Simulation summary

Compound & System & Functional & Remark & Thermochemical threshold energy at 0 K [eV] \\
\hline
gas-phase dissociative ionization e⁻ + SnH(OMe) → SnH⁺ + OCH3 + 2 e⁻ & - & r2SCAN-D4//ωB97X-D3(BJ) & not checked against measurements & 10.60 \\
gas-phase ion-pair formation e⁻ + AlCl(NEtMe) → AlCl⁻ + NEtMe⁺ (rearranged) + e⁻ & - & CCSD(T)//ωB97X-D3(BJ) & not checked against measurements & 6.97 \\
the gas-phase dissociative electron attachment e⁻ + CH2(SiH3)2 → CH2SiH3 + SiH3⁻ & parent molecule: 1,3-disilapropane & ωB97M-V//ωB97X-D3(BJ) & not checked against measurements & 2.33 \\
gas-phase ion-pair formation e⁻ + SiF3(NHMe) → SiF3⁻ + NHMe⁺ (rearranged) + e⁻ & - & ωB97M-V//ωB97X-D3(BJ) & not checked against measurements & 8.25 \\
the gas-phase dissociative electron attachment e⁻ + Hacnac → CH3NHC(CH2)CHC(O)CH3⁻ + H & parent molecule: 4-methylamino-3-penten-2-one & r2SCAN-D4//ωB97X-D3(BJ) & not checked against measurements & 1.99 \\
the gas-phase ion-pair formation e⁻ + AlCl(NH2) → AlCl⁺ + NH2⁻ + e⁻ & - & B2GP-PLYP-D3(BJ)//ωB97X-D3(BJ) & not checked against measurements & 10.98 \\
gas-phase dissociative electron attachment e⁻ + Al(OMe)2 → Al(OMe) + OCH3⁻ & - & r2SCAN-D4//ωB97X-D3(BJ) & not checked against measurements & 1.40 \\
gas-phase dissociative electron attachment e⁻ + Mo(iPrCp)H → MoH + iPrCp⁻ & - & ωB97M-V//ωB97X-D3(BJ) & not checked against measurements; a ground state's spin is unsure & 1.41 \\
gas-phase electron-impact dissociative ionization Ni(CO)$_{3}$(PF$_{3}$) + e⁻ → PF$_{3}$⁺ + Ni(CO)$_{3}$ + 2e⁻ & - & ωB97M-V//ωB97X-D3(BJ) & not checked against measurements & 12.47 \\
gas-phase ion-pair dissociation e⁻ + VO(NH$_{2}$)$_{2}$ → V(NH$_{2}$)$_{2}$⁺ + O⁻ + e⁻ & - & ωB97M-V//ωB97X-D3(BJ) & not checked against measurements; unsure, as CCSD(T) disagrees & 11.88 \\
the gas-phase ion-pair formation e⁻ + NsBu2 → CH3CHNCH(CH3)CH2CH3⁺ + C2H5⁻ + e⁻ & parent molecule: di-sec-butylaminyl radical & CCSD(T)//ωB97X-D3(BJ) & not checked against measurements & 9.50 \\
gas-phase dissociative electron attachment e⁻ + Al(vinyl)3 → Al(vinyl)2 + C2H3⁻ & - & PBE0-D3(BJ)//ωB97X-D3(BJ) & not checked against measurements & 3.24 \\